Calculated properties

[HSE06] Au2In2Sb (P3m1), 1 GPa: DOS within ~0.2 eV of EF = 0.324 states/eV per atom
[LDA] Cu3N (Pm-3m), under biaxial strain of +1.6% in the (110) plane: E_strained − E_unstrained = 3.868 meV per atom, average in-plane stress (σxx + σyy)/2 (tensile > 0) = 3.010 GPa
[LDA] FeCoSe (P-3m1): DOS within ~0.2 eV of EF = 0.794 states/eV per atom, spin polarization P close to the Fermi level = -20.52 %, highest spin moment of any atom = 2.130 μ_B
[PBEsol+DMFT] MnFeAu4Ga2 (P4/mmm), lattice fixed to that of MnFePt4Ga2: max. long-lived d moment (PM state) = 3.480 μ_B, maximum equal-time d-shell moment = 3.624 μ_B
[r2SCAN+D3(BJ)] Sr3In2O4Te2 (R-3m) (remark: doubtful: it includes the strain energy of another functional's geometry): ΔEf = -1.79 eV per atom
[PBEsol] ordered In0.5Ga0.5P0.5Sb0.5 (P2221): Hill shear modulus = 29.91 GPa, E_Hill = 76.50 GPa, polycrystalline Poisson's ratio ν (Hill average) = 0.279, Vickers hardness (empirical model) = 4.517 GPa, vL (polycrystal) = 4.323 km/s, transverse sound velocity vt of the polycrystalline aggregate = 2.395 km/s
[r2SCAN] LaNiO3 (R-3c), under uniaxial strain of -1.2% in the [1-100] direction (remark: doubtful: the cells may differ in a second way, such as a distortion that only some of them made, so their differences needn't come from the stated change): strain averaged over the two transverse directions = 0.545 %
[r2SCAN] CaPdCl4 (I4/mcm): electron band mass = 0.70 m_e
[TM] NaScTe2 (P63/mmc): volume per atom = 28.7 A^3/atom
[PET-OMat-S (machine-learned potential)] Au2CuSn4 (C2/m), +4.5% biaxial strain in the (010) plane, other dimensions held: E_strained − E_unstrained = 34.20 meV per atom, average in-plane stress (σxx + σyy)/2 (tensile > 0) = 4.402 GPa
[r2SCAN+SOC] ordered LaNiSn0.5Si0.5As (P4mm), under biaxial strain of +0.5% in the (001) plane: DOS within ~0.2 eV of EF = 0.574 states/eV per atom
[WC] Na2SnBr4 (Cmmm): electron band mass = 0.57 m_e